formula  symmetry  system  method  remark  relaxed work of separation W_sep for the lowest-energy structure found with r2SCAN (both surfaces combined) [J/m^2]
orthorhombic disilicon dinitride oxide  Cmc21  mode I cleavage on (100), sinoite structure, axes c < b < a, a cut that shares one atomic plane's atoms between the two sides, with O outermost on both sides, reconstructed in a cell of 7.33 × 7.33 Å at 97°  r²SCAN  not checked against measurements; may depend on the slab's thickness; the clean faces are a reconstruction, which may need heat to form; the slab may have begun to change phase, so it may depend on the thickness  4.29